Crystal, Space group, Method, Crystallographic density Dx [g cm⁻³], Mean nearest-neighbour distance [Å], Lattice constant a [Å], Unit-cell edge length c [Å], Average distance from the Ti site to its 5 nearest neighbors [Å]
Ti4ZrC4, I4/m, DFT (r2SCAN), 5.098, 2.113, 7.071, 4.309, 2.169